Calculated properties

When substitutional Bi on the B site (Bi_B) in freestanding monolayer h-BN is calculated with r²SCAN+rVV10, the equilibrium charge state at midgap is 0.00 e.
We ran r²SCAN+rVV10 on Pd adatom on free-standing monolayer 2H-WSe2 and found that its equilibrium charge state at midgap is 0.00 e.
We ran r²SCAN+rVV10 on a complex of W-site vanadium and a neighboring hydrogen adatom in freestanding single-layer 2H-WS2 and found that its equilibrium charge state at midgap is 0.00 e.
We ran r²SCAN+rVV10 on Ni adatom on free-standing monolayer 2H-MoS2 and found that its equilibrium charge state at midgap is 0.00 e.
We ran dielectric-dependent range-separated hybrid r²SCAN on Se on Sn's site in free-standing monolayer 1T-SnSe2 (remark: a charge is only barely stable) and found that its equilibrium charge state at midgap is 0.00 e, its most positive stable charge state is 2 e and its lowest stable charge state is 0.00 e.
We ran r²SCAN+rVV10 on substitutional C on the Se site in a freestanding puckered GeSe monolayer and found that its equilibrium charge state at midgap is 0.00 e.
When W on Mo's site beside a vacancy of Se in free-standing monolayer 2H-MoSe2 is calculated with rev-vdW-DF2, the equilibrium charge state at midgap is 0.00 e.
When substitutional OH on the Se site in freestanding single-layer 1T-HfSe2 is calculated with rev-vdW-DF2, the equilibrium charge state at midgap is 1 e.